Computed values

| crystal | space group | theory | remark | ΔE_mix vs. Cm Sr2Ni2SnSi3 and Cm Sr2Ni2SnGe3 [meV per atom] |
|---|---|---|---|---|
| monoclinic Ge5Ni4SiSn2Sr4 | #8 | hybrid DFT (HSE06) | doubtful: it includes the strain energy of another functional's geometry | 5.907 |